Calculated properties

AlGaP2 [Ima2] by revPBE (remark: doubtful: it includes the strain energy of another functional's geometry) -> relative energy vs. P-4m2 ordering -0.330 meV per atom
HfZrO4 [I41md] by SevenNet-l3i5 (machine-learned potential) -> relative energy vs. P-4m2 ordering -1.087 meV per atom
ordered Al0.5Ga0.5P0.5As0.5 [Fmm2] by PET-OMat-S (machine-learned potential) -> relative energy vs. P-4m2 ordering -0.038 meV per atom
CdZnS2 [F-43m] by MACE-MPA-0 (machine-learned potential) -> relative energy vs. P-4m2 ordering 15.35 meV per atom